First-principles data

* AgCu2Al3O6 (C2/m): MACE-MPA-0 (machine-learned potential) VRH shear modulus G 73.19 GPa, VRH-averaged elastic modulus E 190.5 GPa
* Zn₂CdSSe₂ (#1): Stillinger-Weber (force field) VRH shear modulus G 33.37 GPa, VRH-averaged elastic modulus E 86.26 GPa, maximum phonon frequency at Γ (simulation cell) 436.3 cm⁻¹, energy relative to the composition-weighted average of Cd₃SSe₂ and Zn₃SSe₂ in their R3 forms 12.42 meV/atom, polycrystalline Poisson's ratio ν (Hill average) 0.292, longitudinal sound speed in the polycrystalline material 4.707 km s⁻¹
* Fe2Co6PdPtNi6 (I-42m): EAM (force field) VRH shear modulus G 60.57 GPa, VRH-averaged elastic modulus E 162.9 GPa, maximum phonon frequency at Γ (simulation cell) 303.6 cm⁻¹, energy relative to the composition-weighted average of FeCo₃PtNi₃ and FeCo₃PdNi₃ in their P4̄m2 forms 3.489 meV/atom, polycrystalline Poisson's ratio ν (Hill average) 0.345, longitudinal sound speed in the polycrystalline material 5.024 km s⁻¹
* SrCaTi₂O₆ (#225): optB88-vdW VRH shear modulus G 112.2 GPa, VRH-averaged elastic modulus E 279.1 GPa, polycrystalline Poisson's ratio ν (Hill average) 0.244, longitudinal sound speed in the polycrystalline material 8.603 km s⁻¹, shear sound speed (polycrystalline) 5.006 km s⁻¹, Debye temperature derived from elastic moduli 725.3 K
* ScGaO₃ (#12): DFT-PBEsol VRH shear modulus G 65.03 GPa, VRH-averaged elastic modulus E 170.8 GPa, polycrystalline Poisson's ratio ν (Hill average) 0.314, longitudinal sound speed in the polycrystalline material 7.220 km s⁻¹, shear sound speed (polycrystalline) 3.762 km s⁻¹
* L12 PdAu3 (Pm-3m): EAM (force field) VRH shear modulus G 33.56 GPa, VRH-averaged elastic modulus E 94.60 GPa, mixing energy relative to Pd and Au in the Fm3̄m structure -28.46 meV/atom, polycrystalline Poisson's ratio ν (Hill average) 0.409, longitudinal sound speed in the polycrystalline material 3.517 km s⁻¹, shear sound speed (polycrystalline) 1.379 km s⁻¹
* In₃AsP₂ (#9): PET-OMat-S (machine-learned potential) VRH shear modulus G 29.74 GPa, VRH-averaged elastic modulus E 75.40 GPa, maximum phonon frequency at Γ (simulation cell) 311.6 cm⁻¹, polycrystalline Poisson's ratio ν (Hill average) 0.268, Vickers hardness HV from an empirical formula 4.491 GPa, longitudinal sound speed in the polycrystalline material 4.396 km s⁻¹
* Fe₂PtNi₉ (#164): SevenNet-0 (machine-learned potential) VRH shear modulus G 59.65 GPa, VRH-averaged elastic modulus E 163.4 GPa, c11 314.3 GPa, c12 172.1 GPa, c13 148.5 GPa, c33 317.2 GPa
* Ni4Bi3AsP4 (P1): PET-OMat-S (machine-learned potential) VRH shear modulus G 36.65 GPa, VRH-averaged elastic modulus E 97.75 GPa, maximum phonon frequency at Γ (simulation cell) 336.0 cm⁻¹, energy relative to the composition-weighted average of NiAsP and NiBiP in their Pca21 forms 33.51 meV/atom
* Al₄In₂As₅P (#8): DFT-PBE VRH shear modulus G 35.60 GPa, VRH-averaged elastic modulus E 89.83 GPa, maximum phonon frequency at Γ (simulation cell) 402.9 cm⁻¹, energy relative to the composition-weighted average of In₆As₅P and Al₆As₅P in their Cm forms 6.483 meV/atom, polycrystalline Poisson's ratio ν (Hill average) 0.262, Vickers hardness HV from an empirical formula 5.376 GPa
* TaSiC₂ (#186): MACE-MPA-0 (machine-learned potential) VRH shear modulus G 55.70 GPa, VRH-averaged elastic modulus E 150.0 GPa, c11 267.5 GPa, c12 115.4 GPa, c13 117.5 GPa, c33 234.2 GPa
* Sr3CuFe2O6 (Pmmm): CHGNet 0.3.0 (machine-learned potential) VRH shear modulus G 44.16 GPa, VRH-averaged elastic modulus E 114.5 GPa, polycrystalline Poisson's ratio ν (Hill average) 0.296
* Ga₃AlAsP₂Sb (#25): PET-OMat-S (machine-learned potential) VRH shear modulus G 38.90 GPa, VRH-averaged elastic modulus E 96.63 GPa, maximum phonon frequency at Γ (simulation cell) 386.3 cm⁻¹, energy relative to the composition-weighted average of Ga₃AlAs₃Sb and Ga₃AlP₃Sb in their Pmm2 forms 11.24 meV/atom
* Mg₃ZnSi₄N₈ (#1): PET-OMat-S (machine-learned potential) VRH shear modulus G 108.7 GPa, VRH-averaged elastic modulus E 269.2 GPa, maximum phonon frequency at Γ (simulation cell) 928.9 cm⁻¹, energy relative to the composition-weighted average of MgSiN₂ and ZnSiN₂ in their Pna21 forms -2.190 meV/atom, polycrystalline Poisson's ratio ν (Hill average) 0.238, longitudinal sound speed in the polycrystalline material 9.517 km s⁻¹
* Al₄AsP₃ (#215): PET-OMAD-S (machine-learned potential) VRH shear modulus G 40.51 GPa, VRH-averaged elastic modulus E 103.7 GPa, maximum phonon frequency at Γ (simulation cell) 419.5 cm⁻¹, energy relative to the composition-weighted average of AlP and AlAs in their F4̄3m forms 4.045 meV/atom, polycrystalline Poisson's ratio ν (Hill average) 0.280, Vickers hardness HV from an empirical formula 6.117 GPa
* In₂V₂O₃S₃ (#5): CHGNet 0.3.0 (machine-learned potential) VRH shear modulus G 16.88 GPa, VRH-averaged elastic modulus E 46.18 GPa, polycrystalline Poisson's ratio ν (Hill average) 0.368